Computed values

| Crystal | Symmetry | Theory | Result |
|---|---|---|---|
| KSnP | R3m | r²SCAN+rVV10 | electron effective mass m* 0.35 m0 |
| Fe2RhCl8 | Cm | r²SCAN+U+rVV10 | nearest-neighbour bond length d(Fe–Cl) 2.15 Å; nearest-neighbour bond length d(Rh–Cl) 2.33 Å |
| Sr2Rh4ZnGa3 | P-4m2 | r²SCAN | modulus of rigidity (G) 37.4 GPa; elastic modulus 100 GPa; ν 0.34; D_calc 7.57 g/cc; K 104 GPa; elastic anisotropy (universal index) 0.21 |
| Ba3SrIn | C2/m | r²SCAN | V/N 53 Å3/atom |
| CrCoRuSi | F-43m | r²SCAN | net magnetization 0.8 μB/atom |
| FrNp2O6 | P-1 | HSE06 | calculated bandgap energy 3.0 eV |
| MgZnMo2N4 | P-3m1 | r²SCAN | V/N 10 Å3/atom |
| Er3Al5O12 | Ia-3d | r²SCAN | Er 5d orbital occupancy per atom 1.2; barycentre of the filled part of the Er 5d band referenced to the valence band edge Ev -2.45 eV; Al 3p orbital occupancy per atom 0.7; barycentre of the filled part of the Al 3p band referenced to the valence band edge Ev -3.16 eV; O 2p orbital occupancy per atom 5.1; barycentre of the filled part of the O 2p band referenced to the valence band edge Ev -1.94 eV |
| TlAsBr3 | C2/m | r²SCAN+rVV10 shifted to the HSE06 gap | photon energy at which the direct absorption coefficient reaches 1 μm⁻¹ 2.80 eV; calculated optical absorption onset relative to Eg 0.13 eV; photon energy at which the direct absorption coefficient reaches 10 μm⁻¹ 3.34 eV; direct-transition absorption coefficient α(589 nm) 0.00 per μm; maximum theoretical PV efficiency for a 0.5-micrometer-thick absorber (direct absorption only) 6.6 % |
| La2Pd2Cu15 | R-3m | r²SCAN | Fermi-level DOS projected onto La 5d orbitals (per eV per La atom) 0.59; Fermi-level DOS projected onto La 4f orbitals (per eV per La atom) 0.059; Fermi-level DOS projected onto Pd 4d orbitals (per eV per Pd atom) 0.15; Fermi-level DOS projected onto Cu 3d orbitals (per eV per Cu atom) 0.088 |
| C7H4Ag3O5P | P21/c | r²SCAN+rVV10 | density of states effective mass for electrons 1.1 m0; conduction-band effective DOS at 300 K 3.1e+19 cm^-3; E_CB2 − E_CB1 0.00 eV; effective mass of holes 4.6 m0; density-of-states mass md* for holes 5.4 m0; valence-band effective DOS at 300 K 3.2e+20 cm^-3 |
| K3VO3Se | R3c | r²SCAN | electron effective mass m* 12.00 m0 |
| Ag3MnPd3O8 | C2/m | r²SCAN | C44 9.4 GPa; C55 9.1 GPa; C66 36.5 GPa; C15 -13.6 GPa; C25 -11.3 GPa; C35 -32.3 GPa |
| Ca2Eu2BiAsO | I4mm | r²SCAN+rVV10 | V/N 26 Å3/atom |
| La2CoCu | Amm2 | r²SCAN | modulus of the copper nuclear quadrupole coupling e²Qq/h 30.6 MHz; highest pure quadrupole resonance frequency of copper 16.2 MHz |
| MgRh14Cu | P4/mmm | r²SCAN | formation enthalpy 0.0 eV/atom |